DFT-HSE06 run on rhombohedral LiNbO3 in R3c, substitutional Cu impurity at the Li site (Cu(Li)), 7.14% Cu finished: calculated largest E_g near the Fermi energy = 3.027 eV, calculated E_gap (HOMO-LUMO) = 3.027 eV [experimental value: undoped LiNbO3 (R3c): band gap 4.19 eV (ultraviolet reflectivity)]
HSE06+D3(BJ) run on NbWSnS6 in Cm, two-dimensional crystal, 1 layer (remark: doubtful: it includes the strain energy of another functional's geometry) finished: formation energy per atom = -0.6 eV per atom
DFT (LDA) run on LiGaMn2O6 in R3, substitutional N impurity at the O site (N(O)) (site 1 of 2), 16.7% N finished: calculated largest E_g near the Fermi energy = 0.300 eV, calculated E_gap (HOMO-LUMO) = 0.300 eV
HSEsol run on GaSb (100) in I-4m2, 5.5 Å film (remark: doubtful) finished: work function φ = 4.6 eV [experimental value: GaSb (F-43m): work function 4 eV (single crystal, (100) face, p-type)]